DFT results

We ran LDA on Hf0.5Zr0.5O2:Al (6.25 cat%) in the monoclinic P21/c phase with compensating V_O on 1.56% of sites (in-plane cell vectors of the polar phase's (001) plane scaled by -3% biaxial strain, own orientation of lowest energy, one special quasi-random Hf15Zr15Al2O63 cell) (remark: not checked against measurements) and found that its average clamped static dielectric constant is 17.6, its strain-clamped static relative permittivity normal to the film, longest cell axis out of plane and unique twofold axis in plane is 15.1, its average high-frequency dielectric constant ε_∞ is 5.09, its smallest principal component of the clamped static dielectric tensor is 14.7, its median principal value of the static relative permittivity tensor, constant strain is 18.1 and its maximum principal value of the clamped static dielectric tensor (constant strain) is 20.0. When perovskite (CaTiO3)_8 containing 2 Ca-site La and 2 Ti-site Ga (one quasi-random cell, stress-free, space group Pm, pseudocubic axes a ≤ b ≤ c, single domain at 0 K and fixed strain) is calculated with PBEsol (remark: the same calculation in r2SCAN+rVV10 missed its lab check; the perovskite cell's tilts and polarity may come from its cation order; a very soft mode makes the permittivity uncertain along one axis; functionals disagree over twofold along one direction; the cell is polar, so this may be a frozen ferroelectric's response; r2SCAN+rVV10 overestimates undoped CaTiO3's permittivity), the average static permittivity ⟨ε_s⟩ is 272, the zero-frequency relative permittivity along a is 344, the total (electronic + ionic) dielectric constant along b is 371 and the static relative permittivity along the c axis is 101. We ran LDA on tetragonal (P42/nmc) HfO2 doped with 6.25 at.% Ti (cation basis) (in-plane cell vectors of the polar phase's (111) plane scaled by -2% biaxial strain, own orientation of lowest energy, one special quasi-random Hf30Ti2O64 cell) (remark: the same calculation in r2SCAN+rVV10 missed its lab check; the tetragonal cell is distorted, and is tetragonal only on average) and found that its average clamped static dielectric constant is 23.9, its static κ normal to the film at fixed strain, fourfold axis about 55° off the film normal is 17.7, its smallest principal component of the clamped static dielectric tensor is 16.4, its median principal value of the static relative permittivity tensor, constant strain is 20.3 and its maximum principal value of the clamped static dielectric tensor (constant strain) is 35.1. When tetragonal (P42/nmc) ZrO2 with Al on 6.25% of the cation sites and compensating vacancies on 1.56% of the O sites (clamped to the polar phase's (111) plane at +3% biaxial strain, in its own lowest orientation, one quasi-random Zr30Al2O63 cell) is calculated with PBEsol (remark: the same calculation in r2SCAN+rVV10 missed its lab check; the tetragonal cell is distorted, and is tetragonal only on average), the average clamped static dielectric constant is 41.2, the static κ normal to the film at fixed strain, fourfold axis about 55° off the film normal is 30.2, the smallest principal component of the clamped static dielectric tensor is 20.3, the median principal value of the static relative permittivity tensor, constant strain is 35.5 and the maximum principal value of the clamped static dielectric tensor (constant strain) is 67.7. When TiO2 (anatase) with mixed substitutional and interstitial Sc doping (3 in place of Ti and 1 interstitial per 12 f.u.) (energetically most favorable arrangement found, stress-free cell (P1), referred to ideal anatase axes with a ≤ b, mechanically clamped single-domain response at 0 K) is calculated with r2SCAN+rVV10 with PBEsol's Born charges and ε∞ (remark: this method missed its lab check; functionals disagree over twofold along one direction; the cell is polar, so this may be a frozen ferroelectric's response), the average static permittivity ⟨ε_s⟩ is 43.3, the zero-frequency relative permittivity along a is 33.8, the total (electronic + ionic) dielectric constant along b is 76.3 and the static relative permittivity along the c axis is 19.8. When tetragonal (P42/nmc) ZrO2 co-doped with 3.12 at.% Ga and 3.12 at.% Ta (cation basis) (zero external stress, random alloy modelled by one Zr30GaTaO64 SQS) is calculated with r2SCAN (remark: the same calculation in r2SCAN+rVV10 missed its lab check; linear only in small fields), the average clamped static dielectric constant is 70.6, the smallest principal component of the clamped static dielectric tensor is 18.4, the median principal value of the static relative permittivity tensor, constant strain is 93.5 and the maximum principal value of the clamped static dielectric tensor (constant strain) is 100.1. We ran PBEsol on monoclinic (P21/c) ZrO2 with Y on 6.25% of the cation sites and compensating vacancies on 1.56% of the O sites (clamped to the polar phase's (001) plane at -1% biaxial strain, in its own lowest orientation, one quasi-random Zr30Y2O63 cell) (remark: not checked against measurements) and found that its average clamped static dielectric constant is 19.6, its strain-clamped static relative permittivity normal to the film, longest cell axis out of plane and unique twofold axis in plane is 16.8, its average high-frequency dielectric constant ε_∞ is 5.22, its smallest principal component of the clamped static dielectric tensor is 16.6, its median principal value of the static relative permittivity tensor, constant strain is 20.6 and its maximum principal value of the clamped static dielectric tensor (constant strain) is 21.5. When Pca2_1 ZrO2:(Gd,Ga) with 3.12% Gd and 3.12% Ga on the cation sublattice and 1.56% charge-compensating V_O on the O sublattice (zero external stress, random alloy modelled by one Zr30GdGaO63 SQS) is calculated with r2SCAN, the average clamped static dielectric constant is 27.3, the ε_a at fixed strain (static, long axis) is 22.0, the b-axis static k value at fixed strain is 28.2 and the clamped static relative permittivity along the polar axis c is 31.6. We ran r2SCAN on monoclinic (P21/c) ZrO2 with Ge on 6.25% of the cation sites and uncompensated vacancies on 1.56% of the O sites (stress-free, one quasi-random Zr30Ge2O63 cell) (remark: not checked against measurements) and found that its average clamped static dielectric constant is 19.8, its average high-frequency dielectric constant ε_∞ is 4.87, its smallest principal component of the clamped static dielectric tensor is 17.0, its median principal value of the static relative permittivity tensor, constant strain is 20.4 and its maximum principal value of the clamped static dielectric tensor (constant strain) is 22.1. We ran PBEsol on polar o-ZrO2 with 6.25% of the cations replaced by Lu and 1.56% of the O sites left vacant as compensation ((001) epitaxial film, 0% biaxial strain, alloy modeled by one Zr30Lu2O63 SQS) (remark: not checked against measurements) and found that its average clamped static dielectric constant is 26.1, its ε_zz^S (static, z along the film normal) is 28.0, its average high-frequency dielectric constant ε_∞ is 5.43, its ε_a at fixed strain (static, long axis) is 22.2, its b-axis static k value at fixed strain is 28.0 and its clamped static relative permittivity along the polar axis c is 28.0. When Hf0.5Zr0.5O2:Mg (3.12 cat%) in the monoclinic P21/c phase with compensating V_O on 1.56% of sites (in-plane cell vectors of the polar phase's (111) plane scaled by +2% biaxial strain, own orientation of lowest energy, one special quasi-random Zr16Hf15MgO63 cell) is calculated with r2SCAN (remark: not checked against measurements), the average clamped static dielectric constant is 19.8, the strain-clamped static relative permittivity normal to the film, long axis at about 55° and twofold axis at about 55° to the normal, which lies in the obtuse angle is 20.9, the average high-frequency dielectric constant ε_∞ is 4.78, the smallest principal component of the clamped static dielectric tensor is 16.6, the median principal value of the static relative permittivity tensor, constant strain is 21.1 and the maximum principal value of the clamped static dielectric tensor (constant strain) is 21.8. We ran HSE06 on Sn-doped monoclinic Hf0.5Zr0.5O2 (P21/c) with 6.25% of cation sites doped and uncompensated O vacancies on 1.56% of O sites (zero external stress, random alloy modelled by one Hf15Zr15Sn2O63 SQS) (remark: not checked against measurements) and found that its average clamped static dielectric constant is 18.8, its average high-frequency dielectric constant ε_∞ is 4.48, its smallest principal component of the clamped static dielectric tensor is 15.8, its median principal value of the static relative permittivity tensor, constant strain is 19.4 and its maximum principal value of the clamped static dielectric tensor (constant strain) is 21.2. We ran r2SCAN on monoclinic (P21/c) Hf0.5Zr0.5O2 with N on 1.56% of the anion sites and F on 1.56% of the anion sites (zero external stress, random alloy modelled by one Hf16Zr16O62NF SQS) and found that its average clamped static dielectric constant is 18.7, its smallest principal component of the clamped static dielectric tensor is 15.6, its median principal value of the static relative permittivity tensor, constant strain is 19.5 and its maximum principal value of the clamped static dielectric tensor (constant strain) is 21.0. When P21/c-Hf0.75Zr0.25O2 (zero external stress, random alloy modelled by one Hf24Zr8O64 SQS) is calculated with r2SCAN, the average clamped static dielectric constant is 18.2, the smallest principal component of the clamped static dielectric tensor is 15.0, the median principal value of the static relative permittivity tensor, constant strain is 18.9 and the maximum principal value of the clamped static dielectric tensor (constant strain) is 20.8. We ran HSE06 on polar orthorhombic (Pca21) HfO2 with Ce on 3.12% of the cation sites (zero external stress, random alloy modelled by one Hf31CeO64 SQS) and found that its average clamped static dielectric constant is 21.4, its ε_a at fixed strain (static, long axis) is 18.8, its b-axis static k value at fixed strain is 23.1 and its clamped static relative permittivity along the polar axis c is 22.2. When orthorhombic Pca21 ZrO2 in which Al takes 12.5% of the metal sites by filling one adjacent metal plane after another normal to the a axis and 3.12% of the O atoms are removed to balance the charge (Zr28Al4O62 cell at its equilibrium lattice parameters) is calculated with HSE06 (remark: the polar phase is strongly distorted; the cell is held, and may deform if free; linear only in small fields), the average clamped static dielectric constant is 39.9, the ε_a at fixed strain (static, long axis) is 20.4, the b-axis static k value at fixed strain is 31.0 and the clamped static relative permittivity along the polar axis c is 68.4.